Calculated properties

With HSE06, we obtain for interstitial F in amorphous In-Ga-O with an In/Ga atomic ratio of 3/1 (mean over 4 sites with 2 In around the defect's anion) (remark: a learned potential made the glass; not checked against measurements; a lower hop is often missed; one hop doesn't show how mobile it is) a lowest F hopping barrier, q = -1 of 1.15 eV. Calculations on a perovskite cell of 8 BaTiO3 units with co-substitution of 6 Ba by Ca and 6 Ti by Zr (Cc (No. 9), one stress-free SQS cell, pseudocubic setting with a ≤ b ≤ c) with r²SCAN+rVV10 (remark: not checked against measurements) yield a lattice parameter a of 4.006 Å, a b of 4.006 Å, a c-axis length of 4.036 Å and a V/Z of 64.76 Å^3. With ωB97X-D3(BJ), we obtain for the vapor-phase ligand metathesis of Sn(CH3)4 with GeH4 giving SnH(CH3)3 and GeH3CH3 a new Sn–H bond length in the first product of 1.72 Å, a Mayer's bond order for the new tin-hydrogen bond in the first-listed product of 0.93, a Hirshfeld partial charge on the Sn atom of the first product of 0.47 e, a Ge–C internuclear separation for the new bond in the second-listed product of 1.95 Å, a Ge-C Mayer BO (bond formed, product 2) of 1.06 and a Hirshfeld charge at the Ge center of the second product of 0.28 e. With r²SCAN, we obtain for a Zn atom (bonded to 5 O; 3.32 Å from the defect) at an O vacancy holding two H (charge 0; as two H on metals; the missing O was bonded to 1 In, 2 Ga and 1 Zn; nearest metals Ga at 2.0 Å, Ga at 2.2 Å, In at 2.3 Å, Zn at 2.8 Å and Ga at 3.4 Å) in amorphous indium gallium zinc oxide with an atomic ratio of In:Ga:Zn = 2:3:1 (remark: such values missed their lab check; a learned potential made the glass) a C_Q (e²qQ/h) of ⁶⁷Zn of 20.4 MHz and an asymmetry parameter η of the electric field gradient tensor of 0.58. With r²SCAN+rVV10, we obtain for the reaction B-O + HBr → B-Br + H-O of one molecule with one B-O bond in B- and P-doped silica glass with B:P:Si = 3:2:14 (simulated as Si28B6P4O75) (attack on B in one BO3 unit, breaking a representative 1.36 Å bond to the O that bridges 1 B and 1 Si at 137°) (remark: this method missed its lab check on reaction energies; the glass is a bond-switching model; the attacked bond doesn't fully break) a ΔE_rxn (vs. free molecule + empty glass, negative = favourable) of 0.42 eV. Calculations on a Cl atom (in Cl3Si; bonded to Si, and to Hf of the surface; Cl-Si 2.15 Å, Cl-surface Hf 2.93 Å) of the adsorbed product of the step SiCl3* → SiCl2* + Cl* (earlier: Si2Cl6 dissociates at its bond to SiCl3; SiCl3 = trichlorosilyl) on clean monoclinic HfO2(-111) surface (coverage = 0.76/nm2) with HSE06 ΔSCF on r²SCAN+rVV10 geometries (remark: not checked against measurements; the product may have lower forms) yield a ΔBE(Cl 2p3/2) vs. Cl bonded to Si in Si2Cl6(g) of -2.24 eV. Calculations on Pd adsorbed on free-standing single-layer GaS with r²SCAN+rVV10+SOC (remark: the same atoms are lower as another defect; an unsure charge correction; such values missed their lab check) yield a transition level ε(1-/2-) measured from the VBM of 3.13 eV, a transition level ε(1-/2-) measured down from the CBM of -0.33 eV and a (-1/-2) transition level referenced to vacuum of -3.36 eV. With r²SCAN-D4/SMD//B3LYP-D4, we obtain for acid hydrolysis by H3O⁺ of the Si–H bond of the silicon model cluster Si(SiH3)2F–H in water (associative attack at 1 molar etchant, with 3 more water molecules included explicitly) (remark: this method missed its lab check; probably too high, as the hydronium must stay beside the bond) a Gibbs free energy of the reactant complex relative to the separated reactants at 25 °C of 36.9 kJ/mol, a Gibbs free energy of the intermediate (adduct) relative to the separated reactants at 25 °C of 65.2 kJ/mol, a G_TS2 − ΣG(isolated reactants) at 25 °C (cleavage of the Si–H bond accompanied by 2 H transfers) of 87.7 kJ/mol and a product-complex free energy at 25 °C, referenced to the free reactants of -40.9 kJ/mol. Calculations on VAl3 (I4/mmm, #139) (D0₂₂, ideal tension in [100], relaxed transverse and shear stresses) with r²SCAN (remark: run without spin, though a magnetic state lies lower at the highest stress) yield a ρv² of the slowest elastic wave at 10% elongation of 44.7 GPa and a ρv² of the slowest elastic wave at 12.5% elongation of 30.1 GPa. Calculations on the surface reaction Si3H8(a) → SiH3SiH2SiH2(a) + H(a) on the Si termination of NbSi2(10-12) in the presence of 13.7 preadsorbed Si atoms per nm² (cell cross-section 1.53 nm^2) with rev-vdW-DF2 (remark: this method missed its lab check on clean surfaces' barriers; the layer has a lower arrangement that the search missed; it binds differently on the clean surface) yield a transition-state energy relative to that on the clean surface, both referenced to the gas phase of 1.60 eV. With HSE06-D3(BJ)//r²SCAN+rVV10 with a ωB97M-V cluster correction, we obtain for the reaction O-SiH(NMe2)(OH)* + H2O → O-SiH(OH)2* + HNMe2 (co-reactant's ligand exchange; following O-H* + SiH(NMe2)3 → O-SiH(NMe2)2* + HNMe2 and then O-SiH(NMe2)2* + H2O → O-SiH(NMe2)(OH)* + HNMe2; the grafted Si is bonded to one O of the surface) on hydroxylated α-cristobalite SiO2(101) (single silanols, 4.9 OH/nm²) (slab area 1.63 nm² per cell) (remark: not checked against measurements; the by-product is still bonded) a reaction energy ΔEr before product desorption, referenced to the separated reactants of -0.27 eV and a desorption energy E_des of the gaseous product of 0.26 eV. Calculations on the reaction CH3* → CH2* + H* on Si-terminated IrSi(011) (axes b < a < c) precovered with 8.9 CH3 per nm² (cell cross-section 1.57 nm^2) with RPBE//rev-vdW-DF2 (remark: the layer has a lower arrangement that the search missed) yield a barrier height from the adsorbed reactant to the transition state of 0.44 eV, an activation barrier for the back reaction starting from separately adsorbed products of 0.98 eV and a transition-state energy relative to that on the clean surface, both referenced to the gas phase of 0.99 eV. Calculations on Si on the N site next to Al incorporated on the Si sublattice (Si_N–Al_Si) in beta-Si3N4 (charge +1, spin 1/2, on the N site with 3 Si at a mean 1.73 Å, about C1 symmetry, nucleus: N with 3 Si at 1.72 to 1.73 Å, 3.09 Å from the atom with the most spin) with PBEsol on HSE06 geometries (remark: this charge is never the stable one) yield an isotropic part of the nitrogen-14 hyperfine tensor of 9.90 MHz, a ¹⁴N anisotropic hyperfine constant b (A∥ = a + 2b) of 2.29 MHz, a ¹⁴N nuclear quadrupole coupling constant of -1.89 MHz and an atomic spin population (Voronoi partitioning) of 0.048 electrons. Calculations on an O atom (bonded to 3 In, 1 Ga and 1 Zn at 1.90 to 2.60 Å) in amorphous indium gallium zinc oxide with an atomic ratio of In:Ga:Zn = 2:1:1 (sample 8, generated by quenching, no defect introduced) with r²SCAN (remark: such values missed their lab check; a learned potential made the glass; the sign means little, as η is near 1) yield an electric quadrupole coupling constant C_Q of the O-17 nucleus of 1.57 MHz and an asymmetry parameter η of the electric field gradient tensor of 0.95. With ωB97M-V/SMD//B3LYP-D4 with no outer waters, we obtain for the aqueous conversion of [TiF2(OH)(H2O)3] (octahedral, doublet) to [TiF2(OH)(H2O)2] (trigonal bipyramidal, doublet) (water in the balanced reaction taken as liquid) (remark: not checked against measurements) a change in standard Gibbs free energy at 25 °C of 10.8 kJ/mol. Calculations on ZrPtGa (P-62m, #189) with TASK (remark: not checked against measurements; the lattice has imaginary phonons at 295 K in one or more functionals) yield a ballistic conductance per unit area across the (0001) plane of 0.528 ×10¹⁵ S/m², a ballistic conductance per unit area across the (10-10) plane of 0.0616 ×10¹⁵ S/m², a ballistic conductance per unit area across the (11-20) plane of 0.0611 ×10¹⁵ S/m², a ballistic conductance per unit area across the (10-11) plane of 0.456 ×10¹⁵ S/m² and an orientation-averaged ballistic conductance per unit area of 0.270 ×10¹⁵ S/m². With RPBE ΔSCF on r²SCAN+rVV10 geometries, we obtain for a C atom (bonded to 3 H and Si; one of 3 alike) of intact adsorbed SiMe3(OEt) on clean Mo(110) surface (coverage = 0.89/nm2) (remark: not checked against measurements; the hole is probably overscreened in this small cell; a charge-transfer final state, so the main line may lie higher) a core-level C 1s binding-energy shift (relative to C bonded to 3 H and Si in gaseous SiMe3(OEt), after adding the adsorbate-free surface's work function) of 0.08 eV. With HSE06 on r²SCAN geometries, we obtain for an O atom (neighbours Ga at 1.84 Å (which has 4 O), Ga at 1.86 Å (3 O), Zn at 2.00 Å (4 O); 2.42 Å from the defect) at an O vacancy holding one H (charge 0; as H on metal; the missing O was bonded to 2 Ga and 1 Zn; nearest metals Ga at 1.8 Å, Zn at 2.0 Å, Ga at 2.2 Å, Ga at 2.6 Å and Ga at 2.8 Å) in amorphous Ga-Zn-O with Ga:Zn = 5:1 (remark: not checked against measurements; a learned potential made the glass; it may ionize in a larger cell; this form is never the stable one in HSE06) a ¹⁷O a_iso of -44.3 MHz, a ¹⁷O hyperfine principal value (smallest in magnitude) of -34.7 MHz, an intermediate-magnitude ¹⁷O A-tensor principal component of -35.1 MHz and a largest-magnitude principal component of the oxygen-17 hyperfine interaction of -63.2 MHz. Calculations on the second transition state in the aqueous oxidation of the Si-Si bond of SiF3-SiH3 (a cluster model of silicon) by H2O2 with HF (3 further explicit waters, etchant at 1 mol/L, its parts already together, multistep oxidation; at this point: 2 Si-O bonds form, Si-Si breaks, O-O breaks and H transfer) with B3LYP-D4/C-PCM yield a Si–Si distance to the leaving group of 2.444 Å and an imaginary frequency magnitude of 404 cm⁻¹. Calculations on the ligand transfer F* + Al(NMe2)3 → NMe2* + AlF(NMe2)2, which hands NMe2 to a top La atom (originally bonded to 9 F) on LaF3 (0001) surface (1.33 nm^2 surface supercell) with HSE06-D3(BJ)//r²SCAN+rVV10 (remark: r2SCAN+rVV10 missed its lab check on barriers; a lower path may exist; no saddle was found; the barrier may be largely the molecule's release from another site) yield an E(TS) − E(adsorbed state) of 2.87 eV and an overall barrier including desorption (largest rise from any state to a later one) of 2.87 eV. Calculations on the •Si≡Si3 defect near the SiO2/Si(001) interface in model 3 (0.8 Å into the Si from interface 2, total charge 0, reaction: Si• + NH3 → Si-NH2 + H) with r²SCAN + transition-state theory with a kT/h prefactor (remark: one path at one site in one model; the bonds that change differ from those named; the released atom ends up bonded, not free; the products have a lower arrangement; not checked against measurements) yield a log10 of the ZPE-corrected reverse rate constant in s⁻¹ at 125 °C of 4.5 and a log10 of the ZPE-corrected reverse rate constant in s⁻¹ at 400 °C of 8.2. With binary-encounter-Bethe (BEB) theory on G0W0 levels//ωB97X-D3(BJ), we obtain for gaseous SbCl2(OMe) (name: dichloro(methoxo)antimony) (remark: not checked against measurements) a total electron impact ionisation cross-section at 100 eV of 15.1 Å², a total electron impact ionisation cross-section at 200 eV of 11.8 Å², a total electron impact ionisation cross-section at 500 eV of 6.79 Å² and a total electron impact ionisation cross-section at 1000 eV of 4.08 Å². With non-spin-polarized r²SCAN+rVV10//rev-vdW-DF2, we obtain for the reaction Al(C2H5)Cl2* → Al(C2H5)Cl* + Cl* on D023-ZrAl3(110) (remark: the same calculation in rev-vdW-DF2 missed its lab check; these minima needn't be the lowest) a forward reaction barrier relative to the local minimum directly before the TS of 0.155 eV and a barrier of the reverse reaction from the nearest minimum on the product side of the transition state of 0.139 eV. Calculations on AlSb (F-43m) (in tension along [111], other stresses relaxed) with r²SCAN yield a bond distance r_Al–Sb (bond with the largest elongation, ε_tensile = 0%) of 2.674 Å, a bond distance r_Al–Sb (bond with the largest elongation, ε_tensile = 1%) of 2.689 Å, a bond distance r_Al–Sb (bond with the largest elongation, ε_tensile = 2.5%) of 2.712 Å, a bond distance r_Al–Sb (bond with the largest elongation, ε_tensile = 5%) of 2.757 Å, a bond distance r_Al–Sb (bond with the largest elongation, ε_tensile = 7.5%) of 2.808 Å and a bond distance r_Al–Sb (bond with the largest elongation, ε_tensile = 10%) of 2.867 Å.